Calculated properties

YAgSe₂ (P2₁2₁2₁) / HSE03 / calculated electronic band gap 1.9 eV
CaAu₂AgAl₂ (P-3m1) / r2SCAN+SOC / average DOS within approximately ±0.2 eV of the Fermi level 0.349 states/eV per atom
Ba₄Au₃ (R-3m) / SCAN+rVV10 / average DOS within approximately ±0.2 eV of the Fermi level 0.785 states/eV per atom
NbSn₂S₆ (C2/m) / r2SCAN+D3(BJ)-ATM / volume per atom 22 Å^3/atom